Simulation summary

CoPdO2 delafossite(10-10) surface, d_slab = 6.6 Å; DFT-PBE; surface energy σ 1.79 J/m²
TaW2 (Fmmm), (100) surface, 4.8 Å film; EAM (force field); surface energy σ 2.75 J/m²
Mg3Cd (P63/mmc), (0001) surface, 10.1 Å film; PET-OMat-S (machine-learned potential); surface energy σ 0.52 J/m²
rhombohedral Al2Ga2InP5(11-20) surface (R3m), d_slab = 5.9 Å; DFT-PBEsol; surface energy σ 0.90 J/m²
AlMoB MAB phase(001) surface (Cmcm), d_slab = 6.2 Å; DFT-r2SCAN (remark: doubtful: it includes the strain energy of another functional's geometry); surface energy σ 2.95 J/m²
ScGaN2 (R-3m), (11-20) surface, 7.7 Å film; PET-OMAD-S (machine-learned potential); surface energy σ 2.31 J/m²
tetragonal NbVO4(100) surface (I-4m2), d_slab = 7.8 Å; PET-OMat-S (machine-learned potential); surface energy σ 0.65 J/m²
wurtzite AlAs(10-10) surface (P6_3mc), d_slab = 10.5 Å; PET-MAD-S 1.6 (machine-learned potential); surface energy σ 0.75 J/m²
zinc-blende AlSb(110) surface, d_slab = 10.9 Å; RPBE+D3 (remark: doubtful: it includes the strain energy of another functional's geometry); surface energy σ 0.73 J/m²
monoclinic TaFeO4(001) surface (P2_1/c), d_slab = 5.1 Å; DFT-PBEsol (remark: not the ground state); surface energy σ 1.05 J/m²
hexagonal NbC(10-10) surface (P6_3/mmc), d_slab = 10.7 Å; DFT-PBE (remark: doubtful: it includes the strain energy of another functional's geometry); surface energy σ 2.51 J/m²; vs observed: NbC (Fm-3m): mean surface energy 2.35 J/m²
L12 FeNi3(111) surface, d_slab = 8.1 Å; DFT-PBEsol; surface energy σ 2.39 J/m²